{"formula": "Zr5CuSb3", "sg": "P6_3/mcm, #193", "xc": "DFT (r2SCAN)", "percentage change in lattice constant a for a volume change of 1%": 0.32, "relative change in cell parameter c (%) for a relative volume change of 1%": 0.35}
{"formula": "Ba7Cr(BO3)6", "sg": "P-1, #2", "xc": "r²SCAN+U", "rms vibrational amplitude of barium along a single axis at T = 0 K [Å]": 0.039, "rms vibrational amplitude of chromium along a single axis at T = 0 K [Å]": 0.038, "rms vibrational amplitude of boron along a single axis at T = 0 K [Å]": 0.055, "rms vibrational amplitude of oxygen along a single axis at T = 0 K [Å]": 0.062}
{"formula": "CaO2", "sg": "Pna21", "case": "holes", "xc": "r²SCAN + spin-orbit coupling", "remark": "The holes are so heavy that they may hop rather than move in bands, which the calculation assumes", "maximum PF/τ at 300 K [×10¹⁰ W/(m K² s)]": 20, "maximum PF/τ at 600 K [×10¹⁰ W/(m K² s)]": 27, "maximum PF/τ at 900 K [×10¹⁰ W/(m K² s)]": 29}
{"formula": "CuZrF6·4H2O", "sg": "P2_1/c, #14", "xc": "r²SCAN+rVV10 and HSE06", "ion-clamped dielectric constant": 2.17, "ionic contribution to the dielectric constant": 4.25, "refractive index": 1.47, "birefringence δ": 0.045, "reflectivity below the band gap": 0.037, "electronic polarizability [Å³ per formula unit]": 13.1}
{"formula": "NbRh3", "sg": "Pm-3m", "xc": "DFT (r2SCAN)", "rms vibrational amplitude of niobium along a single axis at T = 298 K [Å]": 0.058, "rms vibrational amplitude of rhodium along a single axis at T = 298 K [Å]": 0.056}
{"formula": "La3BiO7", "sg": "Cmcm, #63", "xc": "DFT (r2SCAN)", "heat of formation [eV/atom]": -2.93}
{"formula": "Hf2SeS3", "sg": "P-3m1", "xc": "r²SCAN+rVV10", "rms vibrational amplitude of hafnium along a single axis at T = 298 K [Å]": 0.094, "rms vibrational amplitude of selenium along a single axis at T = 298 K [Å]": 0.091, "rms vibrational amplitude of sulfur along a single axis at T = 298 K [Å]": 0.091}
{"formula": "Ba2AlSbSe5", "sg": "Cmc2_1, #36", "case": "at T = 300 K", "xc": "r²SCAN+rVV10", "third-order anharmonic force in classically sampled thermal configurations as a percent of the harmonic force": 20, "four-phonon scattering as a percentage of all scattering of heat-carrying phonons": 17, "percentage contribution of tunneling to thermal conductivity": 28}
{"formula": "Ag2CdSnSe4", "sg": "I-42m", "xc": "HSE06 + spin-orbit coupling", "intrinsic electrical conductivity in the a direction divided by the relaxation time at 600 K [×10¹⁸ per Ω m s]": 0.0054, "intrinsic electrical conductivity in the a direction divided by the relaxation time at 900 K [×10¹⁸ per Ω m s]": 0.090, "undoped electrical conductivity over relaxation time along the c axis at 600 K [×10¹⁸ per Ω m s]": 0.0049, "undoped electrical conductivity over relaxation time along the c axis at 900 K [×10¹⁸ per Ω m s]": 0.083}
{"formula": "Ba4Nb3O10", "sg": "I4/mmm, #139", "xc": "DFT (r2SCAN)", "rms vibrational amplitude of barium along a single axis at T = 0 K [Å]": 0.036, "rms vibrational amplitude of niobium along a single axis at T = 0 K [Å]": 0.030, "rms vibrational amplitude of oxygen along a single axis at T = 0 K [Å]": 0.057}
{"formula": "SrAg2Si2", "sg": "I4/mmm, #139", "xc": "DFT (r2SCAN)", "frequency of the highest phonon mode [1/cm]": 409, "phonon band center [1/cm]": 163, "Debye temperature from the first moment of the phonon density of states [K]": 312, "widest phononic band gap [1/cm]": 135, "zero-point vibrational energy [meV/atom]": 30.3, "specific heat at constant volume at 298 K [kJ/(kg K)]": 0.325}
{"formula": "CdGeN2", "sg": "I-42d, #122", "case": "hole transport", "xc": "r²SCAN + spin-orbit coupling", "remark": "The undoped crystal's own electrons and holes change the coefficient by 10 μV/K or more up to 10¹⁸ per cm³ at 900 K, and the second set's often at heavier doping and lower temperature too. Those values hang on the gap, and on giving electrons and holes the same relaxation time. r2SCAN usually makes a gap too narrow. HSE06 gives these bands a gap of 2.03 eV", "thermopower at 900 K for a doping level of 1e+18 cm⁻³ [uV/K]": 806, "thermopower at 900 K for a doping level of 1e+19 cm⁻³ [uV/K]": 644, "thermopower at 900 K for a doping level of 1e+20 cm⁻³ [uV/K]": 446, "thermopower at 900 K for a doping level of 1e+21 cm⁻³ [uV/K]": 250}